First-principles data

With DFT-PBEsol, we obtain for a Tl atom occupying an Al lattice site in V3W2Al (P4/mmm, no. 123) (site fraction 1/4) (remark: doubtful: the average over energy may be far from the value at the Fermi level itself, and can even change the other way) a density of electronic states g(E) within roughly 0.4 eV on either side of the Fermi level of 0.855 states/eV per atom.
With r2SCAN+SOC, we obtain for a neutral missing Pd atom (site 3 of 3) in Pd5Au (C2/m, no. 12) (36 atoms/cell) a density of electronic states g(E) within roughly 0.4 eV on either side of the Fermi level of 1.470 states/eV per atom.
With BEEF-vdW, we obtain for Ru a density of electronic states g(E) within roughly 0.4 eV on either side of the Fermi level of 0.830 states/eV per atom.
With DFT-PBEsol, we obtain for Ca2Pd4AlGe3 (P-4m2, no. 115) a density of electronic states g(E) within roughly 0.4 eV on either side of the Fermi level of 0.523 states/eV per atom.
With DFT-PBEsol, we obtain for a Ni atom occupying an Au lattice site in YPtAuIn (F-43m, no. 216) (site fraction 1/8) a density of electronic states g(E) within roughly 0.4 eV on either side of the Fermi level of 0.475 states/eV per atom.
With hybrid DFT (HSE06), we obtain for neutral B in an interstitial position in LiNiH3 (Pm-3m, no. 221) (40 atoms/cell) a density of electronic states g(E) within roughly 0.4 eV on either side of the Fermi level of 0.114 states/eV per atom.
With DFT (LDA), we obtain for a Sb atom occupying a Se lattice site (site 1 of 4) in Ti2NbMoSe8 (P1, no. 1) (site fraction 1/32) a density of electronic states g(E) within roughly 0.4 eV on either side of the Fermi level of 0.566 states/eV per atom.
With DFT (LDA), we obtain for a neutral Ta-on-Hf antisite (site 1 of 2) in Hf3TaSe8 (P-3m1) (36-atom cell) a density of electronic states g(E) within roughly 0.4 eV on either side of the Fermi level of 0.334 states/eV per atom.